compound, symmetry, case, functional, remark, result
"Cr single atom on pristine 1H-phase WSe2 monolayer, free-standing", -, -, HSE06+rVV10 on r2SCAN+rVV10 geometries, not checked against measurements; assumes that the spin changes freely, barrier to pass through the sheet from where it lands 2.86 eV
BCl3 adsorbed on bare TiN(100), -, "coverage 0.86 per nm², intact", rev-vdW-DF2, -, shortest bond from adsorbate Cl to surface Ti 2.50 Å
polar orthorhombic (Pca21) HfO2 with Al on 3.12% of the cation sites and F on 1.56% of the anion sites, -, "stress-free, one quasi-random Hf31AlO63F cell, uniform polarization reversal with oxygen crossing the cation planes, through Pbcm", DFT (PBEsol), not checked against measurements, "switching barrier 160.9 meV per formula unit; energy of the reversed state relative to the start, with the dopants left in place 0.1 meV per formula unit; spontaneous polarization (half the charge switched along c) 69.5 μC/cm²"
reduced-density amorphous InGaZnO4 (ρ = 5.53 g cm⁻³), -, "O atom (bonded to 1 Ga and 2 Zn at 1.77 to 1.94 Å), no defects, quench #2", HSE06 on r2SCAN geometries, "such values missed their lab check; a learned potential made the glass; the sign means little, as η is near 1", quadrupole coupling C_Q of ¹⁷O -3.92 MHz
amorphous Al2O3 with 7.2 OH per nm², -, "reaction O-H* + B2H6 → O-B2H5* + H2, 1.11 nm² cell, gas at 10 Pa", transition-state theory on ωB97M-V//r2SCAN+rVV10, r2SCAN+rVV10 missed its lab check on sticking probabilities; a higher saddle may lie on the way; includes a surface proton's move; one patch of a glass that a learned potential made; other bonds change too; the slab has a lower form, Arrhenius activation energy of the reaction from the adsorbed state (250 °C) 0.80 eV; log10 of the rate constant of the reaction from the adsorbed state in s⁻¹ (250 °C) 4.0
wurtzite AlN with 8.33% La on the cation sublattice, -, "(0001)-oriented film at +3% biaxial strain, single Al44La4N48 special quasirandom structure", r2SCAN meta-GGA, not checked against measurements, longitudinal sound speed along c at open circuit 9.28 km/s
gas-phase reaction InI → In + I, -, -, CCSD(T)//PBE0-D3(BJ), not checked against measurements; spin-orbit coupling is treated only roughly, bond dissociation enthalpy at 298 K 306.3 kJ/mol
beta-Si3N4, P63/m, "Mg on Si's site next to O on N's site, charge +1, spin 1, on the N site with 3 Si at a mean 1.74 Å, about C1 symmetry, nucleus: Si with 4 N at 1.71 to 1.74 Å, 4.12 Å from the atom with the most spin", PBEsol on HSE06 geometries, -, net spin on the atom (in its Voronoi cell) 0.001 electrons
the reaction MoO(acac)2(OH)* + H* → MoO(acac)2* + H2O* on Mo(110), -, acac: acetylacetonate, rev-vdW-DF2, this method puts whole depositions too far uphill, reaction energy (each species adsorbed separately) 0.73 eV
NiSi, Pnma, Ni_i, PBEsol + transition-state theory with r2SCAN vibrations, the same calculation in r2SCAN missed its lab check on diffusion in compounds, log10 of the defect's own diffusion coefficient in cm²/s at 300 °C (along a) -19.6
La3Nb2N6, I4/mmm, r2SCAN structure, r2SCAN + Boltzmann transport with a constant mean free path, "this method missed its lab check; so anisotropic that a polycrystal's value can lie far from the mean; numerically unsure, as it hardly conducts in one direction", apparent carrier density from the size of the mean Hall coefficient at 295 K 0.306 ×10²² cm⁻³
the gas-phase reaction SiH3Me → SiH3 + Me, -, -, PBE0-D3(BJ), -, Si-C distance to the leaving ligand in the reactant 1.870 Å; total Wiberg-Mayer bond order to the leaving ligand 0.95; relaxed force constant of the bond that breaks 289 N/m; Bader charge on the leaving ligand in the reactant -0.68 e; electronic dissociation energy to unrelaxed fragments 414 kJ/mol
"In-Ga-Zn oxide (amorphous, 1:1:4 metal atomic ratio)", -, "Ga atom (bonded to 4 O; 3.19 Å from the defect) at interstitial H (charge -1; as H on metal; nearest metals Zn at 1.6 Å, Zn at 1.7 Å, Zn at 2.9 Å, Ga at 3.2 Å and In at 3.5 Å)", r2SCAN meta-GGA, "not checked against measurements; a learned potential made the glass; usually not the lowest form at this charge; includes a lasting rearrangement of the glass; without the cell's charged background, about 0.2 eV higher per unit of positive charge; with the core hole its sign may differ", initial-state Ga 1s binding-energy shift (relative to its element's mean in the defect-free film) 0.20 eV; initial-state Ga 1s binding-energy shift (relative to the same atom without the defect) 0.12 eV
gaseous TiF4(OH2), -, name: aquatetrafluorotitanium, ωB97X-D3(BJ), -, zero-point energy 0.943 eV; lowest harmonic wavenumber 95 cm-1; highest harmonic wavenumber 3922 cm-1
PbTe, Fm-3m, "cleavage on the (110) plane, lead and tellurium in the top layer of each fracture surface, split between planes spaced 2.31 Å apart", r2SCAN+rVV10 on r2SCAN geometries, not checked against measurements, "relaxed work of separation (both faces together, in the 1×1 cell) 1.016 J/m²; rigid work of separation (both faces together, unrelaxed) 1.209 J/m²; peak traction (in rigid separation, estimated at r2SCAN's peak opening) 6.21 GPa"
c-Si, -, "Zn_Si–Zn_Si complex, charge 0, spin 1, about D3d symmetry, nucleus: Si with 4 Si at 2.35 to 2.36 Å, 3.8 Å from the atom with the most spin, mean of 12 alike", HSE06 hybrid DFT, the ground state is unsure; probably depends on the cell's size; the isotropic part lacks core polarization, isotropic ²⁹Si hyperfine coupling a -1.98 MHz; axial ²⁹Si hyperfine coupling b (A∥ = a + 2b) -1.44 MHz